{"compound": "AgMnPO4", "space_group": "#2", "method": "r²SCAN+U", "atomic volume [Å³ per atom]": 12.3}
{"compound": "Ag8Hg16PdIn7Se32", "space_group": "#1", "method": "r²SCAN+rVV10", "atomic volume [Å³ per atom]": 27.9}
{"compound": "LuFe10Si2", "space_group": "#71", "method": "r2SCAN meta-GGA", "atomic volume [Å³ per atom]": 12.7}
{"compound": "Rb16K7CrRh8Cl48", "space_group": "#1", "method": "HSEsol", "atomic volume [Å³ per atom]": 31.5}
{"compound": "Li3WO4", "space_group": "#13", "method": "r2SCAN meta-GGA", "atomic volume [Å³ per atom]": 8.9}
{"compound": "Rb16Li7CuAl8H48", "space_group": "C2/m", "method": "r²SCANh", "atomic volume [Å³ per atom]": 14.5}
{"compound": "GdNiZn", "space_group": "P-62m", "method": "r2SCAN meta-GGA", "atomic volume [Å³ per atom]": 17.9}
{"compound": "Th5AsSe4", "space_group": "#71", "method": "DFT (PBEsol)", "atomic volume [Å³ per atom]": 25.5}
{"compound": "VNi6Ge", "space_group": "#123", "method": "r2SCAN meta-GGA", "atomic volume [Å³ per atom]": 10.9}
{"compound": "ordered GaSb0.5P0.5", "space_group": "#115", "method": "r2SCAN meta-GGA", "atomic volume [Å³ per atom]": 24.3}
{"compound": "MgAl5O7N", "space_group": "R3m", "method": "r2SCAN meta-GGA", "atomic volume [Å³ per atom]": 9.3}
{"compound": "MgGeTeO6", "space_group": "#163", "method": "HSE06 hybrid DFT", "atomic volume [Å³ per atom]": 10.8}
{"compound": "La2FeN3", "space_group": "Immm", "method": "r²SCAN+rVV10", "atomic volume [Å³ per atom]": 14.8}
{"compound": "WMn2P12", "space_group": "#15", "method": "r2SCAN meta-GGA", "atomic volume [Å³ per atom]": 14.4}
{"compound": "MgGaAlTe4", "space_group": "#82", "method": "r2SCAN meta-GGA", "atomic volume [Å³ per atom]": 32.8}
{"compound": "Ta2VC2", "space_group": "#166", "method": "r2SCAN meta-GGA", "atomic volume [Å³ per atom]": 11.9}